First-principles data

Within r2SCAN meta-GGA, Mn substituting for Ni at the Σ3 (111)[1-10] symmetric tilt grain boundary in NiAl with the CsCl structure (substituting for Ni 2.6 Å from the boundary plane, one solute atom per 0.57 nm²) (remark: not checked against measurements) is found to have a ΔE_seg from a substitutional site in bulk NiAl (negative = attractive) of -0.41 eV.